Computed values

At the HISS+SOC level, Au3B2 (R-3c, rhombohedral) (at the lattice parameters of Pt3B2) shows a calculated energy band gap of 0.0 eV. According to r2SCAN meta-GGA, tetragonal SrHfO3 (I4/mcm) (+1.5% biaxial strain in the (100) plane) (remark: without LO-TO splitting) has a highest-frequency Γ mode without LO–TO splitting of 806 cm-1. At the r2SCAN meta-GGA level, B2 AlIr (Pm-3m, cubic) (-2.25% [001] uniaxial strain) shows a density of states within about 0.2 eV of the Fermi energy of 0.325 states/eV per atom, an average Fermi velocity of 3.267 10⁵ m/s, a strain energy of 6.979 meV/atom and a uniaxial stress (tension positive) of -7.757 GPa. According to DFT (PBEsol), ZnCdMgSe3 (Cm, monoclinic) has a max. Γ phonon freq. (computed cell) of 304.8 cm-1. At the r2SCAN meta-GGA level, CuIr7 (Fm-3m, cubic) (at the lattice parameters of Pt7Cu) (remark: doubtful) shows a density of states within about 0.2 eV of the Fermi energy of 1.402 states/eV per atom. At the HSE06 hybrid DFT level, caesium nitrate (R3m, rhombohedral) (remark: doubtful) shows a hole effective mass m_h* harmonically averaged over directions of 9.120 m0. According to HSE06 hybrid DFT, chalcopyrite ZnSnN2 (I-42d) (+1% biaxial strain in the (001) plane) has a cell length a of 4.796 Å, a c-axis length of 9.445 Å, a volumetric mass density of 6.484 g cm⁻³, a ⟨d_NN⟩ of 2.065 Å, a min. N–1NN distance of 2.063 Å and a maximum first-shell bond length around nitrogen of 2.070 Å. At the ωB97X level, SnZnCuLiS2Se2 (P1, triclinic) (remark: doubtful: the cell isn't fully relaxed) shows an energy relative to the composition-weighted average of Cu2ZnSnS2Se2 and Li2ZnSnS2Se2 in their C2 forms of 0.561 meV/atom.